Computed values

compound & space group & functional & result \\
\hline
VMn & Pm-3m & DFT-r2SCAN & mass density 6.68 g/cm^3; energy relative to competing phases -57 meV/atom; E$_{coh}$ per atom 4.17 eV atom⁻¹; Fermi-level density of states 0.62 per eV per atom \\
LiTaB$_{3}$ & No. 166 & r2SCAN+rVV10 & mass density 7.13 g/cm^3; energy relative to competing phases 24 meV/atom; E$_{coh}$ per atom 6.34 eV atom⁻¹; Fermi-level density of states 0.21 per eV per atom \\
HfTi$_{5}$C$_{3}$ & No. 12 & DFT-r2SCAN & mass density 6.11 g/cm^3; energy relative to competing phases 55 meV/atom; E$_{coh}$ per atom 6.55 eV atom⁻¹; Fermi-level density of states 0.60 per eV per atom \\
Ta$_{5}$W$_{17}$GeBi & No. 107 & DFT-r2SCAN & mass density 17.43 g/cm^3; energy relative to competing phases 83 meV/atom; E$_{coh}$ per atom 7.58 eV atom⁻¹; Fermi-level density of states 0.38 per eV per atom \\
V2O3(SO4)2 & C2 & r2SCAN+rVV10 & mass density 3.20 g/cm^3; E$_{coh}$ per atom 5.01 eV atom⁻¹ \\
KNi$_{3}$TeO$_{8}$ & No. 148 & r2SCAN+U & mass density 4.09 g/cm^3 \\
BaIrSi & Cmce & DFT-r2SCAN & mass density 7.51 g/cm^3; energy relative to competing phases -38 meV/atom; E$_{coh}$ per atom 5.45 eV atom⁻¹; Fermi-level density of states 0.36 per eV per atom \\
HfBi & No. 129 & optB86b-vdW & mass density 12.58 g/cm^3; energy relative to competing phases 24 meV/atom; Fermi-level density of states 0.60 per eV per atom \\
BiTh2O2 & I4/mmm & DFT-r2SCAN & mass density 11.05 g/cm^3; energy relative to competing phases -17 meV/atom; E$_{coh}$ per atom 6.80 eV atom⁻¹; Fermi-level density of states 0.02 per eV per atom \\
Al8Cu4Dy & I4/mmm, tetragonal & DFT-r2SCAN & mass density 5.42 g/cm^3; energy relative to competing phases -7 meV/atom; Fermi-level density of states 0.25 per eV per atom \\
ordered K$_{1.75}$Li$_{0.25}$Pb$_{2}$O$_{3}$ & No. 146 & DFT-r2SCAN & mass density 5.92 g/cm^3; energy relative to competing phases 34 meV/atom; E$_{coh}$ per atom 3.68 eV atom⁻¹ \\
ThAgAsO & No. 129 & DFT-r2SCAN & mass density 9.75 g/cm^3; energy relative to competing phases -16 meV/atom; E$_{coh}$ per atom 5.68 eV atom⁻¹ \\